* AgPb4O4Cl (#85): r²SCAN+rVV10 average QTAIM charge of Ag 0.57 e, average QTAIM charge of Pb 1.25 e, average QTAIM charge of O -1.21 e, average QTAIM charge of Cl -0.72 e
* C12H16Br2 (#14): r²SCAN+rVV10 E_f -0.11 eV/atom
* Ta2VRh9 (#123): DFT-r2SCAN N_5d(EF) of Ta in states/(eV·Ta atom) 0.18, N_3d(EF) of V in states/(eV·V atom) 0.47, N_4d(EF) of Rh in states/(eV·Rh atom) 0.48
* BiAuF8 (P21/m): r²SCAN+rVV10 calculated direct band gap with SOC 1.84 eV